{"formula": "SnSSe", "sg": "P3m1", "xc": "LDA (VWN)", "remark": "doubtful: the gap is so narrow that the bands may be inverted", "harmonic average of the effective mass of holes over crystal directions [m₀]": 0.594}
{"formula": "FeCo6Pt7", "sg": "P4/mmm", "xc": "r²SCAN", "D(E) averaged from about 0.4 eV below to about 0.4 eV above EF [states/eV per atom]": 0.809, "spin polarisation of the electronic states near the Fermi level [%]": -62.64, "largest on-site spin moment [μB]": 3.283}
{"formula": "HgSnS2", "sg": "P-6m2", "xc": "PBE", "remark": "doubtful: it includes the strain energy of another functional's geometry", "heat of formation [eV/atom]": -0.11}
{"formula": "AlNO4", "sg": "I-4", "xc": "PBE", "minimum optical phonon frequency ω_min at the Γ point (imaginary modes negative) [1/cm]": 176.4, "mean high-frequency relative permittivity": 2.700, "zero-frequency electronic refractive index (directional average)": 1.643, "refractive index difference ne − no": 0.000}
{"formula": "CoNiO4", "case": "sheet", "xc": "HSE06", "largest on-site spin moment [μB]": 1.014}
{"formula": "InF3", "sg": "R-3c", "xc": "PBEsol", "remark": "doubtful: two programs disagree under PBEsol", "harmonic average of the effective mass of holes over crystal directions [m₀]": 2.804}
{"formula": "ilmenite CdSnO3", "sg": "R-3", "case": "[0001] axis strained uniaxially by +0.8%", "xc": "HSE06@PBE", "computed band gap [eV]": 2.68, "measured": "unstrained CdSnO3 (ilmenite, R-3): band gap 3.07 eV"}
{"formula": "Hf5Al2C3", "sg": "R-3m", "xc": "PBE", "D(E) averaged from about 0.2 eV below to about 0.2 eV above EF [states/eV per atom]": 0.269}
{"formula": "FeCo2Ni", "sg": "P4/mmm", "case": "+2.4% biaxial strain in the (001) plane", "xc": "PBEsol", "D(E) averaged from about 0.2 eV below to about 0.2 eV above EF [states/eV per atom]": 1.128, "mean Fermi velocity ⟨vF⟩ [10⁵ m/s]": 2.817, "spin polarisation of the electronic states near the Fermi level [%]": -63.59, "largest on-site spin moment [μB]": 2.418, "total energy per atom referenced to zero strain [meV atom⁻¹]": 9.958, "average in-plane stress (tensile positive) [GPa]": 6.008}
{"formula": "GaScO3", "sg": "R3c", "case": "cell parameters taken from GaAlO3", "xc": "PBE", "remark": "doubtful", "conduction-band effective mass [m₀]": 2.61}
{"formula": "CoPt2RuSi4", "sg": "Pm", "xc": "LDA", "magnetic moment per atom [μB/atom]": 0.00}
{"formula": "SnZnSeTe", "sg": "Pm", "xc": "LDA", "remark": "without LO-TO splitting", "highest Γ-point phonon frequency [1/cm]": 232}
{"formula": "CuAl3", "sg": "P4/mmm", "xc": "PET-OMat-S (machine-learned potential)", "heat of formation [eV/atom]": -0.09}
{"formula": "In5N2As3", "sg": "R3m", "case": "+0.8% uniaxial strain along [0001]", "xc": "r²SCAN", "D(E) averaged from about 0.2 eV below to about 0.2 eV above EF [states/eV per atom]": 0.128}
{"formula": "CdHgSe2", "sg": "P3m1", "xc": "PET-MAD-S 1.6 (machine-learned potential)", "volume [A^3/atom]": 29.3}
{"formula": "HfZrSiGeTe8", "case": "2D sheet, uniaxially strained by -1% along a shortest lattice vector", "xc": "revPBE", "remark": "doubtful", "EA [eV]": 3.89}
{"formula": "CaZrO3", "sg": "P3m1", "case": "+2% biaxial strain in the (0001) plane, other dimensions held", "xc": "HSE06@PBE", "computed band gap [eV]": 5.47}
{"formula": "linnaeite (Co3S4)", "xc": "LDA", "heat of formation [eV/atom]": -0.76, "measured": "formation enthalpy -347.5 kJ/mol (linnaeite, 298 K)"}
{"formula": "CsGaRe2O6", "sg": "P4/mmm", "case": "-2% biaxial strain in the (001) plane", "xc": "PBEsol", "unit-cell parameter a [Å]": 5.810, "c lattice constant [Å]": 3.822, "mass density [g cm⁻³]": 8.639, "average distance from each atom to its closest neighbor [Å]": 1.986, "distance from gallium to the closest atom in its first coordination shell [Å]": 1.862, "maximum first-shell bond length around gallium [Å]": 1.862}
{"formula": "YPaO4", "sg": "I41/amd", "case": "+4.5% biaxial (001) strain at constant perpendicular cell length", "xc": "r2SCAN+D3(BJ)", "harmonic average of the effective mass of holes over crystal directions [m₀]": 1.132, "total energy per atom referenced to zero strain [meV atom⁻¹]": 75.14, "average in-plane stress (tensile positive) [GPa]": 19.03}
{"formula": "RbPb2O6I", "sg": "Fm-3m", "xc": "PBE", "heat of formation [eV/atom]": -0.71}
{"formula": "IrCo2NiGe4", "sg": "P4/mmm", "xc": "PET-OMat-S (machine-learned potential)", "volume [A^3/atom]": 13.3}
{"formula": "InGa2P3", "sg": "P3m1", "xc": "PBE", "heat of formation [eV/atom]": -0.33}
{"formula": "Cs2AgGaBr6", "sg": "Fm-3m", "case": "cell parameters taken from Cs2AgInBr6", "xc": "HSEsol", "computed band gap [eV]": 1.12}
{"formula": "BaTiO3", "sg": "Pm-3m", "xc": "LDA+SOC", "computed lowest direct band-gap energy E_dir [eV]": 1.796, "measured": "band gap 3.41 eV (thermal gap from high-temperature equilibrium conductivity (above 600 C), conductivity minimum vs PO2)"}
{"formula": "Hf3Sn3N8", "sg": "R3", "xc": "BLYP", "remark": "doubtful", "harmonic average of the effective mass of holes over crystal directions [m₀]": 3.116}
{"formula": "Cd5SeTe4", "sg": "I-4", "xc": "PBEsol", "mass density [g cm⁻³]": 5.807, "average distance from each atom to its closest neighbor [Å]": 2.729, "unit-cell parameter a [Å]": 10.13, "c lattice constant [Å]": 6.412, "average distance from the Cd site to its 4 nearest neighbors [Å]": 2.777}
{"formula": "Hg2Ga2SSe3", "sg": "P3m1", "xc": "PBE+D3(BJ)", "D(E) averaged from about 0.2 eV below to about 0.2 eV above EF [states/eV per atom]": 0.426}
{"formula": "scheelite-type ThGeO4", "case": "biaxially strained by -0.75% in the (001) plane", "xc": "HSE03", "computed band gap [eV]": 5.89}
{"formula": "Al8P3As5", "sg": "Pm", "case": "[001] axis strained uniaxially by -3.6%", "xc": "PBEsol", "minimum optical phonon frequency ω_min at the Γ point (imaginary modes negative) [1/cm]": 57.75}
{"formula": "MnNiCoPd", "sg": "P4mm", "xc": "PBEsol", "mass density [g cm⁻³]": 9.448, "average distance from each atom to its closest neighbor [Å]": 2.502, "unit-cell parameter a [Å]": 2.643, "c lattice constant [Å]": 7.019, "average distance from the Ni site to its 8 nearest neighbors [Å]": 2.479}
{"formula": "PbSi2C3", "sg": "I-4m2", "xc": "LDA", "minimum optical phonon frequency ω_min at the Γ point (imaginary modes negative) [1/cm]": 165.8}